Simulation summary

SiH2OCH3 adsorbed on Si-terminated HfSi(210) (axes b < c < a) | rev-vdW-DF2 | O-Si bond length within the adsorbate 1.74 Å | longest Si-H bond length within the adsorbate 1.58 Å